adsorbate-free Ir (111) facet, C atom (in CO; bonded to O, and to 3 Ir of the surface) of the adsorbed product of the step CoCp(CO)2 → Co(C5H5)(CO)* + CO*, at a coverage of 0.98/nm² | r2SCAN ΔSCF on r2SCAN+rVV10 geometries (remark: not checked against measurements; the product may have lower forms) | C 1s binding energy shift vs. C bound to O and Co in gaseous CpCo(CO)2 (adsorbate-free surface's work function added): -1.79 eV | initial-state part of the C 1s shift (relative to C bonded to O and Co in gaseous CoCp(CO)2, after adding the adsorbate-free surface's work function): 1.23 eV | final-state (screening) part of the C 1s shift (relative to C bonded to O and Co in gaseous CoCp(CO)2, after adding the adsorbate-free surface's work function): -3.02 eV
a-InGaZnO$_4$ (cooling rate 3 K/ps), O atom (bonded to 2 In and 2 Ga; to 2 In and 1 Ga without the defect; 3.41 Å from the defect) at an O vacancy holding one H (charge +1; as H on metal; the missing O was bonded to 2 Ga and 1 Zn; nearest metals Ga at 1.8 Å, Ga at 2.0 Å, Zn at 2.7 Å, Zn at 2.9 Å and Zn at 3.2 Å) | r²SCAN (remark: not checked against measurements; a learned potential made the glass; without the cell's charged background, about 0.2 eV higher per unit of positive charge; with the core hole its sign may differ) | initial-state O 1s binding energy relative to the average for oxygen in the defect-free film: 0.48 eV | defect-induced initial-state shift in the O 1s binding energy of the same atom: 0.42 eV